{"formula": "Cu2InAlO4", "sg": "P2/m", "xc": "GW (G0W0@PBE)", "calculated energy band gap [eV]": 2.27}
{"formula": "CaCu2Ge2", "sg": "I4/mmm", "xc": "PBE", "volume per atom [Å^3/atom]": 17.9}
{"formula": "SrPd2As2", "sg": "I4/mmm", "case": "+3% biaxial strain in the (001) plane", "xc": "r2SCAN", "volume per atom [Å^3/atom]": 20.5}
{"formula": "ScVSi2", "sg": "Pmn21", "case": "+2% biaxial strain in the (001) plane", "xc": "PBE", "volume per atom [Å^3/atom]": 15.9}
{"formula": "RuAl2", "sg": "I4/mmm", "case": "at 15 GPa", "xc": "LDA", "softest optical mode frequency at q = 0 (negative if unstable) [cm⁻¹]": 296.6}
{"formula": "MoRuN2", "sg": "P3m1", "case": "at 15 GPa", "xc": "PBEsol", "density of states within about 0.2 eV of the Fermi energy [states/eV per atom]": 0.691}
{"formula": "AlBN2", "sg": "P-6m2", "xc": "rev-vdW-DF2", "lattice constant a [Å]": 2.879, "c [Å]": 6.236, "ρ [g/cm³]": 2.441, "average nearest-neighbor distance ⟨dNN⟩ [Å]": 1.662}
{"formula": "BaGdSi4", "sg": "Immm", "xc": "PBEsol", "volume per atom [Å^3/atom]": 21.8}